First-principles data

Ba₂(C₂O₄)₂·7H₂O (C2/c) was studied in r2SCAN+rVV10, where its electron mass within layers equals 20 m_e, its electron density of states mass equals 19 m_e, its effective density of conduction states at 300 K equals 2.1e+21 per cm³, its distance to the next conduction band equals 0.00 eV, its hole mass equals 16 m_e and its hole mass within layers equals 22 m_e.

Ba3CaPd2 (C2/m) was studied in r2SCAN+rVV10, where its mean Bader basin volume (Ba) equals 42.0 Å³, its mean Bader basin volume (Ca) equals 31.2 Å³ and its mean Bader basin volume (Pd) equals 44.7 Å³.

Within r2SCAN+U+rVV10, LiMn3Al2O6(OH)6 (C2/m) is found to have a volume of 8.6 Å³ per atom.

Within r²SCAN, Fe2IrPd2Pt2 (C2/m) is found to have an elastic constant (C46) of 8.1 GPa.

Ba₂CaPd₂ (Immm) was studied in r²SCAN (remark: elastically unstable), where its elastic constant (C44) equals -1.4 GPa, its elastic constant (C55) equals 18.4 GPa and its elastic constant (C66) equals 14.7 GPa.

CuAuO₂ (I4₁22) was studied in r²SCAN, where its plasma frequency equals 2.22 eV, its rms Fermi velocity equals 2.58 ×10⁵ m/s, its resistivity times mean free path equals 27.9 ×10⁻¹⁶ Ω m², its lowest plasma frequency equals 2.13 eV, its highest plasma frequency equals 2.38 eV and its resistivity times mean free path along best axis equals 25.1 ×10⁻¹⁶ Ω m².

Within r²SCAN, Rb₂PbCeO₄ (P2/m) is found to have an energy of formation of -2.19 eV per atom.

Ca₆AgAl (I4/mmm) was studied in r²SCAN, where its field gradient Vzz (Ag) equals 1.21 ×10²¹ V/m², its field gradient's asymmetry (Ag) equals 0.00, its field gradient Vzz (Al) equals 0.11 ×10²¹ V/m², its field gradient's asymmetry (Al) equals 0.00, its quadrupole coupling size (Al) equals 0.395 MHz and its highest NQR line (Al) equals 0.119 MHz.

Within r²SCAN, V₂CrB₂ (P4/mbm) is found to have an interband ε2 (3 eV) of 23 and an interband ε2 (5 eV) of 11.

AuGa (Cmcm) was studied in r²SCAN, where its energy of formation equals -0.18 eV per atom.

Y₅Ru₂ (C2/c) was studied in r²SCAN, where its calculated band gap equals 0.00 eV.

Within r²SCAN, CaLaCo₄B₄ (P4/mmm) is found to have a colour CIELAB (L*) of 71, a colour CIELAB (a*) of 3, a colour CIELAB (b*) of 6 and a colour CIELAB (C*) of 7.

Hf₄Fe₂In₅ (P2/m) was studied in r²SCAN, where its magnetisation equals 0.094 T and its spin polarisation at Fermi level equals 18 %.

Y₄Ti₃O₁₂ (P-1) was studied in r²SCAN, where its bulk over shear modulus equals 2.33, its longitudinal sound speed equals 6.79 km/s, its transverse sound speed equals 3.55 km/s, its mean sound speed equals 3.97 km/s, its Debye temperature equals 507 K and its minimum lattice thermal conductivity equals 1.4 W/(m K).

SrLaAuTe₃ (Cmcm) was studied in r2SCAN+rVV10, where its elastic constant (C44) equals 1.3 GPa, its elastic constant (C55) equals 21.1 GPa and its elastic constant (C66) equals 24.2 GPa.

Ti3NbIn2N2 (P3m1) was studied in r²SCAN, where its mean Bader charge (Ti) equals 1.42 e, its mean Bader charge (Nb) equals 1.03 e, its mean Bader charge (In) equals -0.76 e and its mean Bader charge (N) equals -1.89 e.